Task: estimate the r2SCAN meta-GGA result for AlCu2Pt(110) (F-43m) (4.2 Å slab) (remark: doubtful).
Answer: D(E) averaged from about 0.2 eV below to about 0.2 eV above EF 0.370 states/eV per atom

Task: estimate the PBEsol+SOC result for the (100) surface of EuGa2Al2 (I4/mmm) (4.2 Å film).
Answer: D(E) averaged from about 0.2 eV below to about 0.2 eV above EF 1.276 states/eV per atom, maximum atom-resolved spin moment 6.555 Bohr magnetons and largest single-atom μ_orb (magnitude) 0.368 Bohr magnetons

Task: estimate the BEEF-vdW result for La6O2Sn3(101) (I4/mmm) (4.8 Å slab).
Answer: D(E) averaged from about 0.2 eV below to about 0.2 eV above EF 1.290 states/eV per atom

Q: What does DFT-LDA give for the (10-11) surface of Fe4Ni (R-3m) (4.2 Å film)?
A: The D(E) averaged from about 0.2 eV below to about 0.2 eV above EF is 1.206 states/eV per atom, the spin polarization ratio near the Fermi energy is -72.36 % and the maximum atom-resolved spin moment is 2.936 Bohr magnetons.